First-principles data

| compound | space group | system | observed | method | remark | average electron effective mass [mₑ] |
|---|---|---|---|---|---|---|
| orthorhombic strontium stannate | Pnma | - | - | revPBE+D3(BJ) | - | 0.40 |
| potassium sodium oxide (KNaO) | F4̄3m | - | - | WC | - | 0.36 |
| ordered Sn₀.₃₇₅Si₀.₆₂₅ | P4̄3m | - | - | PBE | - | 0.17 |
| AlB₇N₈ | Cm | - | - | r2SCAN+D3(BJ) | - | 1.47 |
| rocksalt sodium iodide | - | -4.5% uniaxial strain along [111], other dimensions held | - | PBE+D3 | - | 0.27 |
| CuAlTe2 | I-42d | - | - | PBEsol | - | 0.10 |
| In4TeSe2S | R3m | -2.25% biaxial strain in the (0001) plane | - | PBE+D3(BJ) | - | 0.09 |
| MoO2Br2 | Cc | +4.5% shear strain between [001] and [010] | - | r2SCAN | - | 0.98 |
| Sc2AlN3 | Immm | on the lattice of Sc2GaN3 | - | PBEsol | doubtful | 0.33 |
| cadmium hafnium tin oxide (Cd₄HfSnO₈) | P2/m | - | - | r2SCAN | - | 0.22 |
| MgInAlO4 | R3m | +2.4% uniaxial strain along [0001] | - | PBEsol | - | 0.30 |
| NaLaTi₂O₆ (sodium lanthanum titanate) | Fm3̄m | - | - | r2SCAN | - | 0.60 |
| MgCdZn2O4 | C2 | C2 order | - | mBJ | - | 0.38 |
| Sc₃C₂I | P3̄m1 | - | - | TASK | - | 0.58 |
| ZnS (zinc sulfide) | R3m | - | ZnS (hexagonal (C6v)): electron mass 0.28 m_e (single crystal) | PBE | - | 0.17 |
| lead titanium tin oxide (Pb₂TiSnO₆) | Amm2 | - | - | PBEsol | doubtful: the cell's symmetry or starting geometry may have kept it from a lower structure | 0.36 |
| ordered Mg₀.₄Hg₀.₆Te | Imm2 | +2.25% shear strain between [100] and [010] | - | PBEsol | - | 0.04 |
| Ba2SeI2 | Ibam | - | - | optB86b-vdW | doubtful | 0.62 |
| Al3InN4 | Cm | +1.5% uniaxial strain along [010] | - | PBEsol | - | 0.23 |
| Ge8S2Se5Te | Pm | +1% uniaxial strain along [100] | - | rev-vdW-DF2 | doubtful: the result may have an error that comes from the set-up or the analysis | 0.27 |
| Cd6ZnSTe6 | Cm | - | - | PBE | - | 0.07 |
| In₂GeSiO₇ | Cm | -0.75% biaxial strain in the (001) plane | - | PBEsol | - | 0.30 |
| SbBN₂ | P3̄m1 | +3% uniaxial strain along [0001] | - | rev-vdW-DF2 | - | 0.54 |
| monoclinic WO3 | P21/c | - | electron mass 0.9 m_e (298 K, approximate value) | PBE | doubtful | 0.35 |